{"compound": "trigonal ordered CdBeS0.5Te1.5", "space_group": "P3m1, trigonal", "method": "HLE16", "calculated E_gap [eV]": 1.43}
{"compound": "tetragonal Zr2TiZn", "space_group": "P4/mmm, tetragonal", "method": "HSE06", "calculated E_gap [eV]": 0.00}